| Formula | System | Theory | Remark | Second-order elastic constant C11 [GPa] | Second-order elastic constant C12 [GPa] | Second-order elastic constant C13 [GPa] | Second-order elastic constant C33 [GPa] | Second-order elastic constant C44 [GPa] |
|---|---|---|---|---|---|---|---|---|
| wurtzite-type AlN with calcium substituted on 8.33% and zirconium on 8.33% of the cation sites | (0001) film at +3% biaxial strain, one quasi-random Al40Ca4Zr4N48 cell, single domain | r2SCAN+rVV10 | not checked against measurements | 290 | 109 | 110 | 220 | 113 |